Simulation summary

formula & space group & system & method & remark & result \\
\hline
α-quartz SiO$_{2}$(0001) with 9.7 geminal silanols per nm² and an OH-for-F exchange density of 6.3 nm⁻² & - & one impact of a neutral 50 eV Ar atom, incident along the normal, aimed at a point 0.1 Å from the highest Si atom, on a line that passes 1.10 Å from F 0.1 Å above the top and 1.50 Å from O 0.4 Å below the top, slab at 0 K, depths below the host's highest atom, negative above it & r2SCAN molecular dynamics & one trajectory, not a mean & kinetic energy of the slab (at 0.8 fs) 0.00 eV; kinetic energy of the slab (at 5 fs) 0.00 eV; kinetic energy of the slab (at 9.2 fs) 0.03 eV; kinetic energy of the slab (at 13.6 fs) 1.06 eV; kinetic energy of the slab (at 18.6 fs) 9.87 eV; kinetic energy of the slab (at 22.2 fs) 18.76 eV \\
polar o-phase (Pca21) ZrO$_{2}$ (001) film with 6 layers of metal ions and vacuum on both sides & - & P ∥ c, 1×2 supercell of area 53 Å², 2 OH⁻/H⁺ adsorbate pairs on the +/− polar faces, 1 Be on Zr sites plus 1 V_O, dopants in the first cation layer at the − face & one-shot HSE06 on r2SCAN+rVV10 orbitals and geometries & the same calculation in r2SCAN+rVV10 missed its lab check; includes a rearrangement of a face with the dopants in the middle & segregation energy from the film's middle (negative if favorable) -1.268 eV per Be \\
amorphous In-Zn-O with In:Zn = 1:3 & - & Zn atom (bonded to 4 O; 3.68 Å from the defect) at an O vacancy (charge +2; the missing O was bonded to 2 In and 1 Zn; nearest metals In at 2.4 Å, In at 2.4 Å, Zn at 2.7 Å, Zn at 3.0 Å and Zn at 3.4 Å) & LAK on r2SCAN geometries & such values missed their lab check; a learned potential made the glass & quadrupole coupling C_Q of ⁶⁷Zn -15.9 MHz \\
amorphous Ga-Zn-O with Ga:Zn = 1:1 & - & Ga atom (neighbours O at 1.86, 1.87, 1.88, 2.09 and 2.15 Å; nearest metal Zn at 2.90 Å; 2.61 Å from the defect) at interstitial H (charge +1; as a hydroxyl; nearest metals Ga at 2.4 Å, Zn at 2.6 Å, Zn at 2.6 Å, Ga at 2.6 Å and Zn at 2.7 Å) & LAK ΔSCF on r2SCAN geometries & not checked against measurements; a learned potential made the glass; without the cell's charged background, about 0.2 eV higher per unit of positive charge & core-level Ga 2p binding-energy shift (relative to its element's mean in the defect-free film) 0.59 eV \\
amorphous Ga-Zn-O with Ga:Zn = 5:1 & - & O atom (bonded to 3 Ga; 2.66 Å from the defect) at an O vacancy with one H 2.4 Å away (charge -1; as H on metal; the missing O was bonded to 3 Ga; the metals nearest to the vacant site are Ga at 1.5 Å, Ga at 1.7 Å, Ga at 2.1 Å, Ga at 3.1 Å and Zn at 3.4 Å) & DFT (r2SCAN) & not checked against measurements; a learned potential made the glass; metals trap two of the electrons; without the cell's charged background, about 0.2 eV higher per unit of positive charge; with the core hole its sign may differ & initial-state O 1s binding-energy shift (relative to its element's mean in the defect-free film) 0.39 eV; initial-state O 1s binding-energy shift (relative to the same atom without the defect) 0.17 eV \\
reaction of HF with Si(OH)$_{2}$F–OSi(OH)$_{3}$ (model compound for SiO$_{2}$) that cleaves the Si–O linkage in aqueous solution & - & 2 extra explicit H2O, [etchant] = 1 M, associative pathway & LC-ωPBE-D3(BJ)/SMD//B3LYP-D4 & this method missed its lab check & Gibbs energy barrier at 25 °C (largest rise from the reactants or any minimum reached first) 46.3 kJ/mol; log10 of the Eyring rate per bond in s⁻¹ (25 °C, 1 mol/L of etchant) 4.7 \\
C diffusion toward the surface at the Si-terminated (011) face of RhSi in the MnP-type structure & - & b shortest, c longest axis, 1.3 C atoms/nm², from the most stable site 2.15–4.3 Å below the surface to the most stable one up to 2.15 Å below & BEEF-vdW on rescaled rev-vdW-DF2 geometries & not checked against measurements; a whole plane shifted sideways, so it may depend on the slab's size & overall barrier (without zero-point energy) 0.93 eV \\
bare Al(111) & - & ordered monolayer of the thiol C6H5F9S (R-SH → RS* + ½ H2, R = 1H,1H,2H,2H-perfluorohexyl), 3.63 molecules per nm², 1 per cell & BEEF-vdW on rev-vdW-DF2 geometries & not checked against measurements; a thicker slab binds a little more weakly & reaction energy per molecule (from the uncoated surface and the gas, negative if favourable) -1.55 eV \\
Ag & Fm-3m & in tension along [100], other stresses relaxed & DFT (r2SCAN) & past the first instability in r2SCAN & true tensile stress (at 27.5% tensile strain) 13.1 GPa; true tensile stress (at 30% tensile strain) 13.6 GPa; true tensile stress (at 32.5% tensile strain) 13.8 GPa; true tensile stress (at 35% tensile strain) 13.9 GPa; true tensile stress (at 37.5% tensile strain) 13.9 GPa; true tensile stress (at 40% tensile strain) 13.7 GPa \\
additional rhenium atom in the amorphous Ru$_{37}$Ta$_{37}$N$_{26}$ matrix & - & starting positions at the largest voids, after relaxation, mean over sites & DFT (r2SCAN) & a learned potential made the glass & Bader charge of Re (at rest) 0.27 e; Bader volume of Re (at rest) 16.2 Å³; magnetic moment of Re (at rest) 0 μB; distance from Re to its nearest atom (at rest) 2.10 Å \\
BN & F-43m & C on N's site next to Mg on B's site, charge -1, spin 1/2, about C3v symmetry, nucleus: B with 4 N at 1.54 to 1.57 Å, 3.73 Å from the atom with the most spin, mean of 3 alike & hybrid DFT (HSE06) & in a test radical the isotropic part was over 25% off the all-electron value & isotropic ¹¹B hyperfine coupling a 6.39 MHz; axial ¹¹B hyperfine coupling b (A∥ = a + 2b) 1.37 MHz \\
amorphous Al$_{2}$O$_{3}$ film on amorphous InGaZnO$_{4}$ & - & Al atom (bonded to 4 O at 1.68 to 1.87 Å; 3.0 Å from the defect's centre; 1.9 Å into the amorphous Al2O3 from the interface) at an O vacancy with added S (charge +6; 0.9 Å into the amorphous InGaZnO4 from the interface) in a stack & PBEsol ΔSCF on HSE06 geometries & atoms' shifts narrowly missed their lab check; one small model of the interface; includes a wider rearrangement of the stack; an unsure alignment; atoms move off their sites; the frozen core made Al's shifts 12% off in test molecules & core-level Al 2p binding-energy shift (relative to the mean line inside the amorphous Al2O3 without the defect) 1.26 eV; initial-state part of the Al 2p shift (relative to the mean line inside the amorphous Al2O3 without the defect) 1.28 eV; final-state (screening) part of the Al 2p shift (relative to the mean line inside the amorphous Al2O3 without the defect) -0.02 eV \\
amorphous indium gallium zinc oxide with an atomic ratio of In:Ga:Zn = 1:4:1 & - & O atom (neighbours Ga at 1.87 Å (which has 4 O), Zn at 1.89 Å (4 O), Ga at 1.90 Å (5 O)), non-defective cell, melt-quench realization 5, spectrum broadened by 1 eV, photon energies calibrated using the experimental ZnO peak & r2SCAN with a full core hole & not checked against measurements; a learned potential made the glass & peak cross-section of the O K-edge absorption (1st of 2 peaks) 1.42 Mb; peak cross-section of the O K-edge absorption (2nd of 2 peaks) 0.44 Mb \\
bare Pt(111) slab & - & N atom (in C2H6N; bonded to 2 C, and to 2 Pt of the surface) of the adsorbed product of the step Hf(NMe2)4 → Hf(NMe2)3* + NMe2*, 0.94 nm⁻² coverage & r2SCAN ΔSCF on r2SCAN+rVV10 geometries & its lab check passed, but had no case like this; the program warned about the relaxation's electronic state; the product may have lower forms & core-level N 1s binding energy (from the Fermi level, calibrated to one measured line) 398.56 eV \\
AlRh & #221 & sodium incorporated on the rhodium sublattice, chemical potentials bounded by the elemental phases or spontaneous vacancy formation, competing compounds not considered & PBEsol on r2SCAN geometries & not checked against measurements & solution energy (Rh-rich, Na from bulk Na) 3.77 eV; solution energy (Al-rich, Na from bulk Na) 1.84 eV \\
B$_{2}$Ta & #191 & vacancy-mediated migration of manganese, Ta-site substitutional–vacancy pair, vacancy also on the Ta site & optB86b-vdW on r2SCAN geometries & not checked against measurements & solute-vacancy binding energy (positive if they attract) -0.02 eV \\
sphalerite-type CdTe & - & tungsten incorporated on the cadmium sublattice, charge-state-specific ground-state geometry & hybrid DFT (HSE06) & not checked against measurements & change in formation energy at a hydrostatic volume change of -1.5% (charge +1, Fermi level at the valence band top) -11 meV; change in formation energy at a hydrostatic volume change of +1.5% (charge +1, Fermi level at the valence band top) 10 meV; change in formation energy at -2% biaxial strain in the (001) plane in the most favourable orientation (charge +1, Fermi level at the valence band top) -31 meV; change in formation energy at +2% biaxial strain in the (001) plane in the most favourable orientation (charge +1, Fermi level at the valence band top) 40 meV; change in formation energy at -1% strain under uniaxial stress along [110] in the most favourable orientation (charge +1, Fermi level at the valence band top) 22 meV; change in formation energy at +1% strain under uniaxial stress along [110] in the most favourable orientation (charge +1, Fermi level at the valence band top) -10 meV \\
one Cd atom on a free-standing octahedral (1T) HfSe$_{2}$ monolayer missing one Se atom from its upper face & - & - & r2SCAN+rVV10 & not checked against measurements; assumes that the spin changes freely & barrier to pass through the sheet from where it lands (from above) 2.85 eV; barrier to pass through the sheet from where it lands (from below) 1.76 eV \\
dissociation of adsorbed AlH$_{3}$(N(CH$_{3}$)$_{3}$) into adsorbed AlH$_{2}$(N(CH$_{3}$)$_{3}$) and an adsorbed H atom on the Al/Ru-terminated (110) surface of RuAl & - & - & RPBE//rev-vdW-DF2 & this method puts whole depositions too far uphill & reaction energy (each species adsorbed separately) -0.31 eV \\
hydroxylated rutile SnO$_{2}$(110) with terminal OH groups at 4.7 per nm² and bridging OH groups at 4.7 per nm² & - & C atom (in C2H5Ga; bonded to 2 H, C and Ga) of the adsorbed product of the step O-H* + O-GaEt2* → (O)2GaEt* + C2H6 (earlier: GaEt3 binds at O-H and loses Et as C2H6), 0.78 nm⁻² coverage & PBEsol ΔSCF on r2SCAN+rVV10 geometries & its lab check passed, but had no case like this; the product may have lower forms & core-level C 1s binding energy (from the vacuum level of the adsorbate-free surface, calibrated to one measured line) 289.20 eV \\
diffusion of Bi along the fcc Cu Σ5 (210)[001] symmetric tilt GB & - & - & DFT (r2SCAN) & this method missed its lab check; may depend on the cell's width & migration barrier of the Bi interstitial or interstitialcy (along [001]) 1.28 eV; migration barrier of the Bi interstitial or interstitialcy (along [1-20]) 1.28 eV \\
C-substituted InSb (F-43m, 3.12% C occupancy on the Sb site, 4.5×10²⁰ cm⁻³) & - & ordered neutral dopants, r2SCAN+rVV10 lattice parameters of the pristine host, spin-orbit coupling neglected & DFT (r2SCAN) & not checked against measurements; the doped cell's gap is inverted & shift of the valence band edge on doping (aligned at the host's cores) 0.010 eV; spectral weight kept by the valence band edge 96 %; share of the valence band edge on C 1.2 %; shift of the conduction band edge on doping (aligned at the host's cores) -0.218 eV; spectral weight kept by the conduction band edge 84 %; share of the conduction band edge on C 2.8 % \\
interstitial O near the interface of SiO2 on 4H-SiC(1-100) & - & 1.8 Å into the 4H-SiC from interface 2, bonded to 1 C + 1 Si at charge +2, bonded to 3 Si at charge -2 & hybrid DFT (HSE06) & one site in one model; a metastable level; includes a wider rearrangement of the stack; this method missed its lab check; includes rebonding & vertical level above valence band of 4H-SiC (charge -2 to -1) 0.70 eV; relaxation energy after the vertical transition (charge -2 to -1) 1.30 eV; mass-weighted displacement ΔQ between the charge states (-1/-2) 11.4 amu^½ Å \\
dissociation of adsorbed Ta(N(CH$_{3}$)$_{2}$)5(NH$_{3}$) into adsorbed Ta(N(CH$_{3}$)$_{2}$)5 and adsorbed NH$_{3}$ on N-terminated ε-TaN(10$\bar{1}$1) & - & - & harmonic transition-state theory on r2SCAN+rVV10//rev-vdW-DF2 & the same calculation in rev-vdW-DF2 missed its lab check on barriers & log10 of the forward rate constant in s⁻¹ (200 °C) 10.0; log10 of the forward rate constant in s⁻¹ (300 °C) 10.1; log10 of the forward rate constant in s⁻¹ (400 °C) 10.3 \\
GaAlSb2 & P-4m2 & interstitial As, an ordered alloy & r2SCAN+rVV10 & - & Bader charge of the As atom (defect charge +1) -0.48 e; Bader charge of the As atom (defect charge 0) -1.09 e; Bader charge of the As atom (defect charge -1) -1.16 e \\
polar orthorhombic (Pca21) ZrO2 with Al on 3.12% of the cation sites and H on 1.56% of the anion sites & - & stress-free, one quasi-random Zr31AlO63H cell, uniform polarization reversal with the polar and spacer layers swapping roles & DFT (r2SCAN) & the same calculation in r2SCAN+rVV10 missed its lab check; real films switch at far lower fields & intrinsic coercive field from the path's steepest slope (forward) 9.8 MV/cm; intrinsic coercive field from the path's steepest slope (backward) 7.0 MV/cm \\
the reaction SiBr3Cl* → SiBr3* + Cl* on Si-terminated HfSi(210) (axes b < c < a) & - & - & r2SCAN+rVV10//rev-vdW-DF2 & not checked against measurements & reaction energy (each species adsorbed separately) -2.33 eV \\
wurtzite AlN & - & pair made of boron incorporated on the aluminum sublattice and sulfur incorporated on the nitrogen sublattice, charge 0, spin 1/2, about Cs symmetry, nucleus: B with 3 N at 1.60 to 1.61 Å, part of the defect and with the most spin & hybrid DFT (HSE06) & this charge is never the stable one & quadrupole coupling eQVzz/h of ¹¹B 0.12 MHz; net spin on the atom (in its Voronoi cell) 0.472 electrons; net s spin on the atom (in its PAW sphere) 0.028 electrons; net p spin on the atom (in its PAW sphere) 0.239 electrons \\
aqueous reaction NH2OH + H16Si10 (SMILES [SiH2]1[SiH]2[SiH2][SiH]3[SiH2][SiH]1[SiH2][SiH]([SiH2]2)[SiH2]3) → H19NOSi10 (SMILES NO[SiH2][SiH]1[SiH2][SiH]2[SiH2][SiH2][SiH2][SiH]([SiH2]1)[SiH2]2) & - & un-ionized molecules at 1 M in pure water, without explicit solvation & ωB97M-V/SMD//B3LYP-D4 & checked against only a few measurements & Gibbs energy of reaction at 25 °C -22.8 kJ/mol; electronic energy of reaction -56.8 kJ/mol \\
IrSi & #62 & cobalt at an interstitial site & RPBE on r2SCAN geometries & not checked against measurements & solution energy (against bulk Co) 0.85 eV \\
alpha-GaN & - & pair made of boron incorporated on the gallium sublattice and a nitrogen monovacancy, spin magnetic moments of 0 and 1 μB in charge states +3 and +2, respectively & r2SCAN + one-dimensional multiphonon theory with HSE06 coupling & one charge is never the lowest (negative U); the repulsion is overstated; such values missed their lab check badly, and real capture can be far faster & direct multiphonon capture cross-section at 300 K (hole capture at charge +2) 4.2e-22 cm² \\
hydrogen interstitial (H_i) in the vicinity of the monolayer MoS$_{2}$/a-Al$_{2}$O$_{3}$ interface & - & 0.4 Å deep on the ML MoS$_{2}$ side of interface 2, +1 charge state bonded to 1 O, -1 charge state bonded to 1 Al & HSE06+D3(BJ) & one site in one model; not converged with the cell's size; its depth differs with its charge; this method missed its lab check; includes rebonding & mass-weighted displacement ΔQ between the charge states (+1/-1) 13.2 amu^½ Å \\